First-principles data

Q: What does r2SCAN give for Li2Cd2O3 (space group C2/m)?
A: The modulus of rigidity (G) is 40 GPa and the Young's modulus E is 102 GPa.

Task: estimate the r²SCAN+D4 result for HgSH (space group P2_1/c).
Answer: modulus of rigidity (G) 7 GPa and Young's modulus E 19 GPa

Q: What does r2SCAN give for Nb3Fe8Al (space group P3m1)?
A: The modulus of rigidity (G) is 97 GPa and the Young's modulus E is 243 GPa.

Q: What does r2SCAN give for Zr2N2S (space group P6_3/mmc)?
A: The modulus of rigidity (G) is 77 GPa and the Young's modulus E is 202 GPa.

Task: estimate the r2SCAN result for V2MnGa (space group Immm).
Answer: modulus of rigidity (G) 69 GPa and Young's modulus E 169 GPa

Task: estimate the r2SCAN result for Tl2MoCl6 (space group I4/mmm).
Answer: modulus of rigidity (G) 8 GPa and Young's modulus E 22 GPa

Q: What does r2SCAN give for Ti2GeC MAX phase?
A: The modulus of rigidity (G) is 115 GPa and the Young's modulus E is 281 GPa.

Task: estimate the r2SCAN result for AgAlTeSe (space group Cc).
Answer: modulus of rigidity (G) 18 GPa and Young's modulus E 48 GPa

Task: estimate the r2SCAN result for A15 Mo3Os.
Answer: modulus of rigidity (G) 129 GPa and Young's modulus E 340 GPa

Task: estimate the r2SCAN result for CrNiP (space group Pnma).
Answer: modulus of rigidity (G) 98 GPa and Young's modulus E 247 GPa

Task: estimate the r2SCAN result for Y3PbC (space group Pm-3m).
Answer: modulus of rigidity (G) 64 GPa and Young's modulus E 153 GPa

Task: estimate the r2SCAN result for Y3Ge7 (space group Cmmm).
Answer: modulus of rigidity (G) 41 GPa and Young's modulus E 104 GPa